Calculated properties

Calculations on an O atom (bonded to 1 In, 1 Ga and 1 Zn; to 2 In, 1 Ga and 1 Zn without the defect; 2.35 Å from the defect) at an O vacancy holding one H (charge +1; as H on metal; the missing O was bonded to 1 In, 1 Ga and 2 Zn; nearest metals Zn at 1.7 Å, Zn at 1.9 Å, Ga at 2.2 Å, In at 2.5 Å and Zn at 3.1 Å) in amorphous InGaZnO4 of low density (4.75 g/cm³) with r²SCAN (remark: not checked against measurements; a learned potential made the glass; without the cell's charged background, about 0.2 eV higher per unit of positive charge; with the core hole its sign may differ) yield an O 1s XPS binding energy shift (initial-state approximation) referenced to the mean of all O sites in the defect-free film of -0.03 eV and an initial-state O 1s core-level binding energy shift relative to the same atom in the defect-free structure of 0.04 eV.